We ran DFT (r2SCAN) on a free-standing (110) slab, 3.11 nm thick, of Al2Cu [I4/mcm] (ordered nitrogen adsorption at 4.9 atoms/nm² on the upper face of a slab of 29 atomic planes, each side ending in Al initially 1.35 Å from the Al plane beneath) and found that its N height above the topmost atom of the film is 0.12 Å and its minimum distance between adsorbed N and its nearest Al neighbor is 1.81 Å.